Relaxed structures from a DFT study of Si3Ge (P-4m2) with Pb on 3.12% of the Ge sites (3.8×10²⁰ cm⁻³); ordered alloy, periodic array of neutral dopants, at the undoped r2SCAN lattice

They can include metastable forms, forms that only their symmetry keeps from distorting, and reference structures, such as a clean host or a free molecule. Many lattices were held, and may come from another functional.

A doped cell (31 Ge, 1 Pb and 96 Si atoms), relaxed in r2SCAN on the undoped crystal's lattice:
128
Lattice="7.7711 7.7711 10.9852 7.7711 -7.7711 -10.9852 -7.7711 7.7711 -10.9852" pbc="T T T"
Si 1.941 0 -17.877
Ge 0 0 -16.474
Ge 3.885 0 -16.475
Si 3.885 -1.943 -15.073
Si 0 1.945 -15.076
Si 3.885 1.943 -15.073
Si -1.941 1.944 -13.731
Si 1.941 1.944 -13.731
Si 5.826 -3.886 -12.386
Si 1.942 0 -12.389
Si 5.829 0 -12.389
Si -1.941 3.886 -12.387
Si 1.941 3.886 -12.387
Si 5.826 3.886 -12.386
Ge 3.884 -3.884 -10.985
Ge 0 0 -10.985
Ge 3.885 0 -10.988
Ge -3.884 3.884 -10.985
Ge 0 3.885 -10.982
Ge 3.884 3.884 -10.985
Ge 0 7.771 -10.983
Si 3.886 -1.941 -9.583
Si 7.771 -1.921 -9.581
Si 0 1.942 -9.581
Si 3.886 1.941 -9.583
Si 7.771 1.921 -9.581
Si -3.886 5.826 -9.584
Si 0 5.829 -9.581
Si 3.886 5.826 -9.584
Si 7.771 -5.688 -9.481
Si 7.771 5.688 -9.481
Si 5.81 -5.808 -8.21
Si 9.732 -5.808 -8.21
Si 1.944 -1.941 -8.239
Si 5.827 -1.941 -8.238
Si 1.944 1.941 -8.239
Si 5.827 1.941 -8.238
Si -1.944 5.829 -8.239
Si 1.944 5.829 -8.239
Si 5.81 5.808 -8.21
Si 9.732 5.808 -8.21
Si 5.817 -3.875 -6.881
Si 9.725 -3.875 -6.881
Si 1.945 0 -6.895
Si 5.827 0 -6.895
Si 9.715 0 -6.895
Si -1.943 3.885 -6.897
Si 1.943 3.885 -6.897
Si 5.817 3.875 -6.881
Si 9.725 3.875 -6.881
Si -1.945 7.771 -6.894
Si 1.945 7.771 -6.894
Si 5.831 7.771 -6.892
Ge 7.771 -3.884 -5.494
Ge 0 0 -5.496
Ge 3.887 0 -5.491
Ge 7.771 0 -5.493
Ge 11.656 0 -5.491
Ge -3.883 3.888 -5.493
Ge 0 3.885 -5.496
Ge 3.883 3.888 -5.493
Ge 7.771 3.884 -5.494
Ge 0 7.771 -5.493
Ge 3.887 7.771 -5.489
Ge -3.883 11.654 -5.493
Ge 3.883 11.654 -5.493
Si 3.896 -1.954 -4.104
Si 11.646 -1.954 -4.104
Si 7.771 -1.944 -4.091
Si 0 1.941 -4.093
Si 7.771 1.944 -4.091
Si 3.896 1.954 -4.104
Si 11.646 1.954 -4.104
Si 0 5.826 -4.091
Si 3.886 5.828 -4.088
Si 7.771 5.826 -4.091
Si 0 9.716 -4.091
Si 3.886 9.714 -4.088
Si 1.963 -1.961 -2.775
Si 1.963 1.961 -2.775
Si 5.83 -1.944 -2.747
Si 9.712 -1.944 -2.747
Si 5.83 1.944 -2.747
Si 9.712 1.944 -2.747
Si -1.942 5.827 -2.746
Si 1.942 5.827 -2.746
Si 5.83 5.827 -2.746
Si 9.712 5.827 -2.746
Si -1.942 9.715 -2.746
Si 1.942 9.715 -2.746
Si 2.083 0 -1.505
Si 13.459 0 -1.505
Si 5.85 0 -1.405
Si 9.692 0 -1.405
Si 1.945 3.885 -1.401
Si 5.83 3.885 -1.402
Si 9.712 3.885 -1.402
Si 1.942 7.771 -1.404
Si 5.829 7.771 -1.404
Si 1.945 11.658 -1.401
Pb 0 0 0
Ge 3.927 0 -0.001
Ge 11.615 0 -0.001
Ge 0 3.927 0.001
Ge 3.887 3.887 0
Ge 7.771 3.886 0.003
Ge 0 7.771 -0.002
Ge 3.886 7.771 -0.003
Ge 0 11.615 0.001
Si 3.885 1.945 1.401
Si 7.771 1.942 1.404
Si 11.658 1.945 1.401
Si 3.885 5.83 1.402
Si 7.771 5.829 1.404
Si 3.885 9.712 1.402
Si 5.827 1.942 2.746
Si 9.715 1.942 2.746
Si 1.944 5.83 2.747
Si 5.827 5.83 2.746
Si 1.944 9.712 2.747
Si 5.827 9.712 2.746
Si 5.828 3.886 4.088
Si 9.714 3.886 4.088
Si 5.826 7.771 4.091
Ge 7.771 3.887 5.489
Si 7.771 5.831 6.892
Si 5.808 5.81 8.21
Si 5.808 9.732 8.21
